Computed values

Br4CrLi [P2/m], 2D slab, 1 layer by HSE06 → electron affinity χ 4.97 eV
AlCl6Rh, Pt_Rh defect in a sheet, 1 in 4 by GAM → electron affinity χ 5.41 eV